* C15 YIr2 (space group Fd-3m): r2SCAN, from the Fermi surface mean plasma frequency 2.44 eV